| compound | symmetry | method | remark | result |
|---|---|---|---|---|
| Ag₂HgGeSe₂S₂ | No. 42 | r2SCAN+rVV10 | has imaginary modes; may be too low, without LO-TO splitting | highest phonon frequency 366 cm-1 |
| La₂BiNiO₆ | No. 14 | r2SCAN+U | may be too low, without LO-TO splitting | highest phonon frequency 532 cm-1 |
| Mg₂In₂Se₅ | No. 164 | r2SCAN+rVV10 | - | highest phonon frequency 303 cm-1; mean phonon frequency 150 cm-1; Debye temperature of the mean phonon frequency 288 K; widest phonon gap 22 cm-1; zero point energy 27.9 meV/atom; isochoric specific heat at 298 K 0.316 J/(g K) |
| Pb₂Cu(BO₃)₂ | No. 14 | DFT (r2SCAN) | - | highest phonon frequency 1336 cm-1; highest longitudinal phonon frequency at gamma 1335 cm-1; mean phonon frequency 444 cm-1; Debye temperature of the mean phonon frequency 852 K; widest phonon gap 249 cm-1; zero point energy 82.6 meV/atom |
| tin(IV) pyrophosphate | No. 2 | DFT (r2SCAN) | - | highest phonon frequency 1284 cm-1; highest longitudinal phonon frequency at gamma 1284 cm-1; mean phonon frequency 525 cm-1; Debye temperature of the mean phonon frequency 1008 K; widest phonon gap 215 cm-1; zero point energy 97.7 meV/atom |
| SrAgF₅ | No. 15 | DFT (r2SCAN) | - | highest phonon frequency 563 cm-1; highest longitudinal phonon frequency at gamma 562 cm-1; mean phonon frequency 222 cm-1; Debye temperature of the mean phonon frequency 425 K; widest phonon gap 41 cm-1; zero point energy 41.2 meV/atom |
| CrB-type ScGa | - | DFT (r2SCAN) | - | highest phonon frequency 248 cm-1; mean phonon frequency 167 cm-1; Debye temperature of the mean phonon frequency 320 K; widest phonon gap 0 cm-1; zero point energy 31.0 meV/atom; isochoric specific heat at 298 K 0.411 J/(g K) |
| B₁₃N₂ | No. 12 | DFT (r2SCAN) | - | highest phonon frequency 1302 cm-1; mean phonon frequency 727 cm-1; Debye temperature of the mean phonon frequency 1395 K; widest phonon gap 160 cm-1; zero point energy 135.3 meV/atom; isochoric specific heat at 298 K 0.941 J/(g K) |
| TbMoO₄F | No. 14 | DFT (r2SCAN) | - | highest phonon frequency 995 cm-1; highest longitudinal phonon frequency at gamma 995 cm-1; mean phonon frequency 358 cm-1; Debye temperature of the mean phonon frequency 686 K; widest phonon gap 243 cm-1; zero point energy 66.5 meV/atom |
| MnFeTi₂O₆ | No. 1 | r2SCAN+U | - | highest phonon frequency 741 cm-1; highest longitudinal phonon frequency at gamma 739 cm-1; mean phonon frequency 361 cm-1; Debye temperature of the mean phonon frequency 692 K; widest phonon gap 0 cm-1; zero point energy 67.0 meV/atom |
| HgBeS2 | I-42d | DFT (r2SCAN) | - | highest phonon frequency 567 cm-1; highest longitudinal phonon frequency at gamma 567 cm-1; mean phonon frequency 265 cm-1; Debye temperature of the mean phonon frequency 508 K; widest phonon gap 132 cm-1; zero point energy 49.2 meV/atom |
| C₁₂H₈S₄ | No. 2 | r2SCAN+rVV10 | - | highest phonon frequency 3183 cm-1; mean phonon frequency 1015 cm-1; Debye temperature of the mean phonon frequency 1946 K; widest phonon gap 1561 cm-1; zero point energy 188.7 meV/atom; isochoric specific heat at 298 K 0.883 J/(g K) |
| dwornikite (NiSO₄·H₂O) | - | r2SCAN+U | - | highest phonon frequency 3347 cm-1; highest longitudinal phonon frequency at gamma 3345 cm-1; mean phonon frequency 765 cm-1; Debye temperature of the mean phonon frequency 1467 K; widest phonon gap 1626 cm-1; zero point energy 142.3 meV/atom |
| Nd2O2(CN2) | P-3m1 | DFT (r2SCAN) | - | highest phonon frequency 2205 cm-1; highest longitudinal phonon frequency at gamma 2204 cm-1; mean phonon frequency 436 cm-1; Debye temperature of the mean phonon frequency 837 K; widest phonon gap 716 cm-1; zero point energy 81.1 meV/atom |
| Ag₂InBSe₄ | No. 82 | DFT (r2SCAN) | - | highest phonon frequency 559 cm-1; highest longitudinal phonon frequency at gamma 543 cm-1; mean phonon frequency 176 cm-1; Debye temperature of the mean phonon frequency 338 K; widest phonon gap 266 cm-1; zero point energy 32.7 meV/atom |
| NaAg₃HfSe₄ | No. 215 | r2SCAN+rVV10 | - | highest phonon frequency 251 cm-1; highest longitudinal phonon frequency at gamma 251 cm-1; mean phonon frequency 123 cm-1; Debye temperature of the mean phonon frequency 236 K; widest phonon gap 61 cm-1; zero point energy 22.9 meV/atom |
| Ag₂CdZn₃Ga₂S₈ | No. 1 | DFT (r2SCAN) | - | highest phonon frequency 381 cm-1; highest longitudinal phonon frequency at gamma 381 cm-1; mean phonon frequency 198 cm-1; Debye temperature of the mean phonon frequency 380 K; widest phonon gap 43 cm-1; zero point energy 36.9 meV/atom |
| Ba₂Zn₂ClF₇ | No. 11 | DFT (r2SCAN) | - | highest phonon frequency 507 cm-1; highest longitudinal phonon frequency at gamma 503 cm-1; mean phonon frequency 208 cm-1; Debye temperature of the mean phonon frequency 398 K; widest phonon gap 0 cm-1; zero point energy 38.6 meV/atom |
| RbSiH3 | P21/m | DFT (r2SCAN) | - | highest phonon frequency 1984 cm-1; highest longitudinal phonon frequency at gamma 1975 cm-1; mean phonon frequency 689 cm-1; Debye temperature of the mean phonon frequency 1321 K; widest phonon gap 877 cm-1; zero point energy 128.0 meV/atom |
| Cu2Si2As3P | C2 | DFT (r2SCAN) | - | highest phonon frequency 443 cm-1; mean phonon frequency 219 cm-1; Debye temperature of the mean phonon frequency 420 K; widest phonon gap 37 cm-1; zero point energy 40.7 meV/atom; isochoric specific heat at 298 K 0.407 J/(g K) |
| Ba₃NiIr₂O₉ | No. 194 | r2SCAN+U | may be too low, without LO-TO splitting | highest phonon frequency 738 cm-1 |
| D019 MoRh3 | P63/mmc | DFT (r2SCAN) | - | highest phonon frequency 253 cm-1; mean phonon frequency 181 cm-1; Debye temperature of the mean phonon frequency 347 K; widest phonon gap 0 cm-1; zero point energy 33.6 meV/atom; isochoric specific heat at 298 K 0.231 J/(g K) |
| SrZnCoF₆ | No. 163 | r2SCAN+U | - | highest phonon frequency 466 cm-1; highest longitudinal phonon frequency at gamma 465 cm-1; mean phonon frequency 240 cm-1; Debye temperature of the mean phonon frequency 461 K; widest phonon gap 10 cm-1; zero point energy 44.7 meV/atom |
| AgPd₂S₃ | No. 164 | DFT (r2SCAN) | may be too low, without LO-TO splitting | highest phonon frequency 340 cm-1 |